Computed values

We ran HSE06 on ScZr₄Cd (#65) (remark: doubtful: it relaxed to a cell whose proportions differ from the given one's by over 8%) and found that its calculated band gap is 0.00 eV.